ordered Hf0.5Zr0.5O2 (space group No. 7), Ag incorporated on the Hf sublattice (Ag_Hf), polar orthorhombic phase, Hf and Zr in alternate (001) planes, charge +1, spin 1, about C1 symmetry, nucleus: Ag with 5 O at 1.98 to 2.52 Å, part of the defect, 2.52 Å from the atom with the most spin
functional: DD-PBE0 on HSE06 geometries
remark: transition-metal guests' couplings missed their lab check; a lower, rearranged state exists; the orbital term is left out, and may be large
¹⁰⁷Ag dipolar hyperfine coupling T (A∥ = a_iso + 2T): -2.92 MHz

an extra Pd atom in amorphous W36Si14N50, relaxed from the largest voids, mean over sites
functional: r2SCAN
remark: this method missed its lab check; a learned potential made the glass; an estimate, as the glass settled further at some sites; single hops understate the barrier to diffusion
dissolution energy at the saddle point of the lowest-barrier hop, relative to bulk Pd: 1.49 eV